DFT results

crystal & symmetry & system & functional & remark & result \\
\hline
AlNbRh₂ & P4/mmm & (110) facet, 6.1 Å film & DFT-LDA & - & electronic DOS in a window of about ±0.2 eV centered on the Fermi energy 0.678 states/eV per atom \\
ordered GeS₀.₅Te₀.₅ & P2₁/m & - & hybrid DFT (HSE06) & - & calculated minimum direct energy gap 1.159 eV \\
H₂HfTe & R3m & (11-20) facet, 7.1 Å film & sX-LDA & - & ionization potential 5.4 eV \\
Al₂CFe₂La₂ & C2/m & (010) facet, 10.5 Å film & hybrid DFT (HSE06) & - & work function φ 3.5 eV \\
IrRhSi₂Zn₄ & P-6m2 & (11-20) facet, 6.0 Å film & r²SCAN+SOC & doubtful: the cell's symmetry or starting geometry may have kept it from a lower structure & work function φ 4.8 eV \\
Cr₃Mo₃P₄Zr & P-6m2 & - & SevenNet-l3i5 (machine-learned potential) & - & E_form -0.6 eV per atom \\
Al₆As₅Sb & R3 & Sn_Sb, 1 in 4 & r²SCAN+D3(BJ) & - & calculated widest gap in the density of states around EF 1.640 eV; calculated gap between the highest occupied and lowest unoccupied levels 0.000 eV \\
CuInSc & P-62m & (10-10) facet, 12.7 Å film & DFT-LDA & - & work function φ 3.5 eV \\